Calculated properties

PBEsol predicts that diffusion of the Si vacancy along the coincidence interface of tetragonal MoSi2(110) with N-terminated WC-type TaN(0001) (matched at 4:9 surface cells, rotated by 0.1°, TaN strained by 2.8% and 2.5%) (remark: the same calculation in r2SCAN missed its lab check; an idealized interface) has a migration barrier E<sub>m</sub>, [-111] direction of 1.50 eV, an in-plane diffusion barrier ⊥ [-111] of 1.50 eV, a migration barrier along the easiest direction, referenced to bulk of 0.92 eV and a migration barrier in the easiest direction minus the bulk's, plus the segregation energy of -0.80 eV. rev-vdW-DF2//r²SCAN+rVV10 predicts that the reaction H(g) → H(surface) on initially bare Ni(111), after adsorbing 4.8 H per nm² (0.62 nm² cell) (remark: r2SCAN+rVV10 missed its lab check; its electronic state is in doubt) has an average ΔE of reaction over the coverage range from zero to the present coverage of -2.97 eV. r2SCAN gives an O atom (bonded to 3 In; to 4 In without the defect; 2.78 Å from the defect) at an O vacancy (charge +2; the missing O was bonded to 2 In and 2 Zn; nearest metals Zn at 1.8 Å, Zn at 2.4 Å, In at 2.6 Å, Zn at 2.6 Å and In at 2.7 Å) in amorphous In-Zn oxide (In:Zn = 1:3) (remark: such values missed their lab check; a learned potential made the glass) a ¹⁷O QCC (C_Q) of 3.63 MHz and an asymmetry parameter η of the electric field gradient tensor of 0.78. optB88-vdW//rev-vdW-DF2 gives the reaction CHCHCHCHCHO* → CHCHCHCCHO* + H* on Cu(111) (remark: not checked against measurements) a reaction energy with each species adsorbed separately of 0.50 eV. r²SCAN-D4/SMD//B3LYP-D4 gives H<sub>3</sub>PO<sub>4</sub>-assisted hydrolysis of the Si–N bond in the silicon nitride cluster model Si(NHSiH<sub>3</sub>)<sub>2</sub>F-NHSiH<sub>3</sub> in aqueous solution (3 additional explicit water molecules, 1 M etchant, associative mechanism) (remark: this method missed its lab check; the vibrations don't confirm a saddle) a first transition-state free energy referenced to the reactants at infinite separation (silicon–oxygen bond formation, 25 °C) of 38.1 kJ/mol. HSE06-D3//r²SCAN+rVV10 predicts that atomic H adsorbed on α-cristobalite SiO2(101) with 4.9 Si-CH3 per nm² (coverage 0.61 per nm², reacted: CH4 (with CH3 from the surface, unbound)) (remark: not checked against measurements; other products may be lower) has a reaction energy for chemisorption from the gas, with reaction at the surface (negative = exothermic) of -0.58 eV. r2SCAN gives F_O in amorphous In-Ga-Zn-O (In:Ga:Zn = 2:1:3) (E<sub>F</sub> at CBM, vs. ½F<sub>2</sub> and ½O<sub>2</sub>, original O-site coordination: 1 Ga (1.87 Å) + 3 Zn (1.97, 2.02, 2.20 Å)) (remark: a learned potential made the glass; not checked against measurements; one site in one model; in a larger cell the conduction band may take its electrons; includes a lasting rearrangement of the glass) a charged-state formation energy (q = -1) of 0.38 eV. PBEsol ΔSCF on r²SCAN+rVV10 geometries gives a C atom (bonded to 2 H, C and Ga; one of 2 alike) of intact adsorbed GaEt3 on bare C54-TiSi2(001) (coverage 0.64 per nm²) (remark: not checked against measurements; the thin slab distorts; the surface is metastable, as it has a lower form; at best metastable, as a reacted form is lower) a core-level C 1s binding-energy shift (relative to C bonded to 2 H, C and Ga in gaseous GaEt3, after adding the adsorbate-free surface's work function) of -1.86 eV.